Crystal; Symmetry; Case; Method; Result
Ta₂SrS₅O; Cm; -1% [001] uniaxial strain; r²SCAN; "longest distance from S to its first shell of neighbours 2.508 Å; mean transverse strain 0.242 %"
Ba₅SSe₄; Immm; -; r²SCAN; longest distance from S to its first shell of neighbours 3.304 Å
Cu2Sc2STe3; C2; +1.5% biaxial strain in the (100) plane; r²SCAN; "longest distance from S to its first shell of neighbours 2.439 Å; strain normal to the (100) plane -1.157 %"
Y₆C₃Se₂S; C2/m; under 3 GPa pressure; r²SCAN; "longest distance from S to its first shell of neighbours 2.844 Å; change in volume -2.657 %"